Simulation summary

Ru(tmm)(CO)3 adsorbed on Ru(0001) precovered with 3.1 tmm per nm², 1.59 nm² cell, tmm: trimethylenemethane
functional: rev-vdW-DF2
remark: this method missed its lab check on clean surfaces; an adsorbed state may be short-lived; it binds differently on the clean surface
change in adsorbate binding energy from the clean surface (positive = weakened, negative = strengthened): 2.93 eV

COOH adsorbed on (110)-oriented Mo precovered with ethylbenzene at 1.7 × 10¹⁴ molecules/cm², 1.75 nm² cell, PhEt: ethylbenzene
functional: optB88-vdW//rev-vdW-DF2
remark: the same calculation in rev-vdW-DF2 missed its lab check on clean surfaces; the search may have missed a lower arrangement of the layer; the clean surface's cell may differ in width
change in adsorbate binding energy from the clean surface (positive = weakened, negative = strengthened): -0.19 eV